formula; symmetry; functional; result
hexagonal Sr5Al5Sn; P-6m2; DFT-r2SCAN; volume 28.9 Å³/atom
monoclinic KTlMnCl4; P2_1/m; r2SCAN+U+rVV10; mean electron effective mass 1.20 m_e
orthorhombic Sc2Pt4InSi; Amm2; DFT-r2SCAN; "electrons per atom (filled shells, In 5p) 2.4; band centre from the Fermi level (filled shells, In 5p) -3.69 eV; electrons per atom (filled shells, Si 3p) 2.8; band centre from the Fermi level (filled shells, Si 3p) -4.58 eV"
monoclinic Ca2Ni3Zn2; C2/m; DFT-r2SCAN; "absorption of a small sphere in water (400 to 700 nm) 18 μm²/μm³; absorption of a small sphere in water (700 to 1350 nm) 5.4 μm²/μm³"
cubic NaEuCoH6; F-43m; DFT-r2SCAN; "sunlight absorbed by an opaque piece 87 %; daylight through a 10 nm film 93 %; mean interband ε2 from 800 to 2500 nm 3.1"
tetragonal CrRu4Ga3; I4/mmm; DFT-r2SCAN; "magnetisation 0.15 T; spin polarisation at Fermi level 49 %"
NbSeBr; R3m; r2SCAN shifted to the HSE06 gap; "refractive index at long wavelengths 2.97; electronic permittivity 8.83; refractive index at 589 nm 2.94; birefringence at long wavelengths 0.126; birefringence at 589 nm 0.148; onset of direct absorption at 1 per μm 1.40 eV"
monoclinic Y8NiGa2; C2/m; DFT-r2SCAN; "elastic constant (C11) 76.4 GPa; elastic constant (C12) 37.0 GPa; elastic constant (C13) 39.0 GPa; elastic constant (C22) 82.1 GPa; elastic constant (C23) 44.8 GPa; elastic constant (C33) 73.9 GPa"
orthorhombic TaW3Mo4; Immm; DFT-r2SCAN; states at the Fermi level 0.43 per eV per atom
rhombohedral ordered Mg1.5Zn3.5Ag; R-3m; DFT-r2SCAN; "permittivity at 633 nm (ε1) -20; permittivity at 633 nm (ε2) 24"
orthorhombic Tm3SbO7; Cmcm; DFT-r2SCAN; volume 12.6 Å³/atom
rhombohedral YSc2MgPd4; R-3m; DFT-r2SCAN; "interband ε2 (0.5 eV) 72; interband ε2 (0.75 eV) 42; interband ε2 (1 eV) 18; interband ε2 (1.25 eV) 13; interband ε2 (1.5 eV) 8.3; interband ε2 (2 eV) 6.0"
rhombohedral Sr2IrAl; R3m; r2SCAN+rVV10; "wavelength (dip in reflectance) 740 nm; reflectance (dip in reflectance) 32 %"
monoclinic Nd2Sm2NICl4; C2/m; r2SCAN+rVV10; formation energy -2.10 eV/atom
hexagonal CaPt2B; P6_222; DFT-r2SCAN; "absorption of a small sphere in water (400 to 700 nm) 19 μm²/μm³; absorption of a small sphere in water (700 to 1350 nm) 6.0 μm²/μm³"
PbAl2Si2O8 feldspar; -; DFT-r2SCAN; "electron mass (along [101]) 0.68 m_e; electron mass (along b) 1.4 m_e; electron mass (at 24° from c) 1.9 m_e"